Ru2MnO6 [R-3m, rhombohedral] / PBE+U / magnetic moment: 0.16 μB/atom
SiSn [P63mc] / r2SCAN / energy relative to the Amm2 structure: -283.5 meV/atom
Sr2ZrTiO6 [P4/mmm, tetragonal] / PBEsol (remark: doubtful) / hole mass (harmonic mean over directions): 1.291 m_e
MgMnSc4Se8 [F-43m, cubic] / PBEsol / largest spin moment on one atom: 4.067 μB
CuPb4Se4S4 [R3m, rhombohedral] / PET-MAD-S 1.6 (machine-learned potential) (remark: without LO-TO splitting) / highest zone-center phonon: 290 cm-1
CdSb [Pbca, orthorhombic] / LAK / calculated band gap: 0.39 eV [experimental value: band gap 0.5 eV]
TaSTe [R3m] / PBE+D3(BJ) / volume: 21.9 Å³/atom
Ge8S3Se5 [C2/m, monoclinic] / B3LYP / calculated smallest direct gap: 0.264 eV